Computed values

ScAs/AlP(110) by DFT (r2SCAN) -> interfacial energy per unit area (γ_int) 0.292 J/m^2
Tl on Si(111) by DFT (r2SCAN) -> interfacial energy per unit area (γ_int) 0.767 J/m^2
HfSi2/AlP(001) by DFT (r2SCAN) -> interfacial energy per unit area (γ_int) 0.437 J/m^2
Hf/In2AsP(001) by DFT (r2SCAN) -> interfacial energy per unit area (γ_int) -1.00 J/m^2
Au/CdSe(0001) by DFT (r2SCAN) -> interfacial energy per unit area (γ_int) 0.567 J/m^2
Gd3Si5/ZnSe(001) by DFT (r2SCAN) -> interfacial energy per unit area (γ_int) -0.837 J/m^2
ReSi/SiGe(110) by DFT (r2SCAN) -> interfacial energy per unit area (γ_int) 1.30 J/m^2
Ti/ZnS(110) by DFT (r2SCAN) -> interfacial energy per unit area (γ_int) -1.39 J/m^2
La/Ge(110) by DFT (r2SCAN) -> interfacial energy per unit area (γ_int) -4.13 J/m^2
Ti5Si3 on InAlP2(110) by DFT (r2SCAN) -> interfacial energy per unit area (γ_int) 0.582 J/m^2
Er3Si5/Si(111) by DFT (r2SCAN) -> interfacial energy per unit area (γ_int) 0.359 J/m^2
K/Ga2AsP(110) by DFT (r2SCAN) -> interfacial energy per unit area (γ_int) -0.111 J/m^2
Tm/BAs(001) by DFT (r2SCAN) -> interfacial energy per unit area (γ_int) -1.34 J/m^2
Al on Cd2SeTe(110) by DFT (r2SCAN) -> interfacial energy per unit area (γ_int) 0.664 J/m^2
Sn/AlGaSb2(110) by DFT (r2SCAN) -> interfacial energy per unit area (γ_int) 0.300 J/m^2
Pd/InAs(001) by DFT (r2SCAN) -> interfacial energy per unit area (γ_int) -0.754 J/m^2
LuSi on Ge(001) by DFT (r2SCAN) -> interfacial energy per unit area (γ_int) 0.169 J/m^2
Sc3Si5 on AlP(110) by DFT (r2SCAN) -> interfacial energy per unit area (γ_int) 0.328 J/m^2
ErSb/ZnS(110) by DFT (r2SCAN) -> interfacial energy per unit area (γ_int) -0.718 J/m^2
HfC/CdS(000-1) by DFT (r2SCAN) -> interfacial energy per unit area (γ_int) -0.374 J/m^2
La/CdS(000-1) by DFT (r2SCAN) -> interfacial energy per unit area (γ_int) -4.25 J/m^2
Zr5Si3 on Si(110) by DFT (r2SCAN) -> interfacial energy per unit area (γ_int) 0.929 J/m^2
AuAl2 on InAlAs2(110) by DFT (r2SCAN) -> interfacial energy per unit area (γ_int) 0.762 J/m^2
CoSi/AlGaSb2(110) by DFT (r2SCAN) -> interfacial energy per unit area (γ_int) 1.53 J/m^2